## amorphous SiO2 with 4.1 OH per nm², reaction O-H* + MoO2Cl2 → O-MoO2Cl* + HCl at a full inhibitor layer of (dimethylamino)dimethyl(octyl)silane (bound by SiMe2(nOct)(NMe2) + H* → SiC10H23* + C2H7N; 2.8 per nm²), 1.45 nm² cell
optB88-vdW//r2SCAN+rVV10 results
remark: not checked against measurements; one patch of a glass that a learned potential made; the slab has a lower form
reaction energy (from the separated reactants to the adsorbed products): 1.02 eV